Computed values

formula; space group; case; theory; remark; highest phonon wavenumber at q = 0 (without LO–TO splitting) [cm-1]
rock salt ZrN; -; +1.5% equibiaxial strain in (001); DFT (PBE); without LO-TO splitting; 489
trigonal HfSSe; P3m1, No. 156; under biaxial strain of +1.5% in the (0001) plane, other dimensions fixed; PBE+D3(BJ); without LO-TO splitting; 295
Sb2SeTe2; -; sheet, +0.5% biaxial strain in its plane; PET-OMat-S (machine-learned potential); without LO-TO splitting; 172
trigonal Cd2Hg2S3Se; P3m1, No. 156; -2% equibiaxial strain in (10-10); PET-OMat-S (machine-learned potential); without LO-TO splitting; 279
cubic BSb; F-43m, No. 216; -; DFT (LDA); without LO-TO splitting; 606
orthorhombic TaMo2ReS8; Pmm2, No. 25; -; PET-MAD-S 1.6+D3(BJ) (machine-learned potential); without LO-TO splitting; 441
cubic OsPb; P213, No. 198; -; DFT (PBE); without LO-TO splitting; 171
beta′-AgZn; -; -; DFT (PBEsol); without LO-TO splitting; 175